At the r2SCAN with semicore states level, a Zn atom (bonded to 4 O at 1.92 to 2.03 Å) in amorphous In-Zn-O with In:Zn = 1:3 (defect-free, quenched sample 4) (remark: such values missed their lab check; a learned potential made the glass) shows a C_Q(⁶⁷Zn) of -15.4 MHz.

At the r2SCAN level, a Zn atom (bonded to 4 O at 1.91 to 2.11 Å) (the higher in coupling of 2 such) in amorphous In-Zn oxide (In:Zn = 1:5) (defect-free, quenched sample 2) (remark: such values missed their lab check; a learned potential made the glass; the sign means little, as η is near 1) shows a C_Q(⁶⁷Zn) of 19.2 MHz and an electric-field-gradient (EFG) asymmetry η of 0.99.

According to r2SCAN, a Zn atom (bonded to 4 O at 1.97 to 2.02 Å) in amorphous In-Ga-Zn-O (In:Ga:Zn = 1:3:6) (defect-free, quenched sample 2) (remark: such values missed their lab check; a learned potential made the glass) has a C_Q(⁶⁷Zn) of 17.0 MHz and an electric-field-gradient (EFG) asymmetry η of 0.33.

At the r2SCAN level, a Zn atom (bonded to 5 O at 2.02 to 2.18 Å) in InGaZnO₄ with an amorphous structure (defect-free, quenched sample 5) (remark: such values missed their lab check; a learned potential made the glass) shows a C_Q(⁶⁷Zn) of 20.8 MHz and an electric-field-gradient (EFG) asymmetry η of 0.77.

At the LAK on r2SCAN geometries level, a Zn atom (bonded to 3 O; to 4 O without the defect; 1.98 Å from the defect) at an O vacancy (charge 0; the missing O was bonded to 2 In and 2 Zn; nearest metals In at 1.8 Å, Zn at 2.0 Å, Zn at 2.1 Å, In at 2.4 Å and Zn at 3.2 Å) in amorphous In-Ga-Zn-O (In:Ga:Zn = 3:1:1) (remark: such values missed their lab check; a learned potential made the glass) shows a C_Q(⁶⁷Zn) of 35.6 MHz.

According to LAK on r2SCAN geometries, a Zn atom (bonded to 4 O; 3.54 Å from the defect) at an O vacancy (charge 0; the missing O was bonded to 4 In; nearest metals In at 1.7 Å, In at 1.8 Å, In at 2.5 Å, Zn at 2.9 Å and In at 2.9 Å) in amorphous In-Zn-O with In:Zn = 1:2 (remark: such values missed their lab check; a learned potential made the glass; includes a lasting rearrangement of the glass) has a C_Q(⁶⁷Zn) of -13.3 MHz.

At the LAK on r2SCAN geometries level, a Zn atom (bonded to 5 O; to 4 O without the defect; 2.58 Å from the defect) at interstitial H (charge -1; as a hydroxyl; nearest metals Zn at 2.3 Å, Ga at 2.5 Å, Zn at 2.6 Å, In at 2.8 Å and Zn at 2.9 Å) in amorphous In-Ga-Zn-O (In:Ga:Zn = 4:2:3) (remark: such values missed their lab check; a learned potential made the glass; it may ionize in a larger cell; metals trap two of the electrons, and in HSE06 such forms are almost never as stable as charge +1; includes a lasting rearrangement of the glass) shows a C_Q(⁶⁷Zn) of 9.6 MHz.

At the HSE06 on r2SCAN geometries level, a Zn atom (bonded to 5 O at 2.06 to 2.18 Å) in amorphous In-Ga-Zn oxide (In:Ga:Zn = 1:1:4) (defect-free, quenched sample 2) (remark: such values missed their lab check; a learned potential made the glass) shows a C_Q(⁶⁷Zn) of -6.4 MHz.

At the r2SCAN level, a Zn atom (bonded to 4 O and 1 H; to 4 O without the defect; 1.68 Å from the defect) at interstitial H (charge -1; as H on metal; nearest metals Ga at 1.7 Å, Zn at 1.7 Å, In at 3.0 Å, Ga at 3.0 Å and In at 3.2 Å) in amorphous In-Ga-Zn-O (In:Ga:Zn = 2:2:1) (remark: such values missed their lab check; a learned potential made the glass; usually not the lowest form at this charge; includes a lasting rearrangement of the glass; the sign means little, as η is near 1) shows a C_Q(⁶⁷Zn) of -15.6 MHz and an electric-field-gradient (EFG) asymmetry η of 0.94.

According to LAK on r2SCAN geometries, a Zn atom (neighbours O at 1.92, 2.00, 2.01 and 2.02 Å; nearest metal Zn at 2.86 Å; 3.33 Å from the defect) at an O vacancy (charge +2; the missing O was bonded to 1 In, 1 Ga and 1 Zn; nearest metals Zn at 2.4 Å, Ga at 2.7 Å, In at 2.8 Å, Zn at 3.2 Å and Zn at 3.3 Å) in amorphous In-Ga-Zn oxide (In:Ga:Zn = 5:1:6) (remark: such values missed their lab check; a learned potential made the glass) has a C_Q(⁶⁷Zn) of 23.2 MHz and an electric-field-gradient (EFG) asymmetry η of 0.28.

At the r2SCAN level, a Zn atom (bonded to 5 O; to 4 O without the defect; 3.62 Å from the defect) at an O vacancy holding two H (charge 0; as two H on metals; the missing O was bonded to 1 In, 2 Ga and 1 Zn; nearest metals Ga at 1.8 Å, Ga at 2.1 Å, In at 2.1 Å, Zn at 2.6 Å and Zn at 3.6 Å) in amorphous In-Ga-Zn-O (In:Ga:Zn = 1:2:1) (remark: such values missed their lab check; a learned potential made the glass; the sign means little, as η is near 1) shows a C_Q(⁶⁷Zn) of -22.2 MHz and an electric-field-gradient (EFG) asymmetry η of 0.95.

At the r2SCAN with semicore states level, a Zn atom (bonded to 4 O at 1.92 to 2.10 Å) in amorphous Ga-Zn-O with Ga:Zn = 1:1 (defect-free, quenched sample 2) (remark: such values missed their lab check; a learned potential made the glass) shows a C_Q(⁶⁷Zn) of 20.1 MHz.

According to HSE06 on r2SCAN geometries, a Zn atom (bonded to 4 O; 3.62 Å from the defect) at interstitial H (charge +1; as a hydroxyl; nearest metals Zn at 2.4 Å, In at 2.7 Å, In at 2.7 Å, In at 2.7 Å and Ga at 3.4 Å) in amorphous In-Ga-Zn-O (In:Ga:Zn = 3:1:2) (remark: such values missed their lab check; a learned potential made the glass) has a C_Q(⁶⁷Zn) of 20.2 MHz.

According to r2SCAN with semicore states, a Zn atom (bonded to 4 O at 1.92 to 2.11 Å) in amorphous In-Ga-Zn-O (In:Ga:Zn = 5:1:3) (defect-free, quenched sample 4) (remark: such values missed their lab check; a learned potential made the glass) has a C_Q(⁶⁷Zn) of 25.6 MHz.

At the HSE06 on r2SCAN geometries level, a Zn atom (bonded to 4 O; 2.94 Å from the defect) at interstitial H (charge +1; as a hydroxyl; nearest metals Zn at 2.5 Å, Zn at 2.6 Å, In at 2.8 Å, Zn at 2.8 Å and Zn at 2.9 Å) in amorphous In-Ga-Zn oxide (In:Ga:Zn = 1:1:2) (remark: such values missed their lab check; a learned potential made the glass) shows a C_Q(⁶⁷Zn) of -18.1 MHz.

According to r2SCAN, a Zn atom (bonded to 5 O; 3.82 Å from the defect) at an O vacancy holding one H (charge +1; as H on metal; the missing O was bonded to 4 In; nearest metals In at 2.0 Å, In at 2.2 Å, In at 2.8 Å, In at 3.0 Å and In at 3.6 Å) in amorphous In-Zn oxide (In:Zn = 5:1) (remark: such values missed their lab check; a learned potential made the glass) has a C_Q(⁶⁷Zn) of 34.8 MHz and an electric-field-gradient (EFG) asymmetry η of 0.52.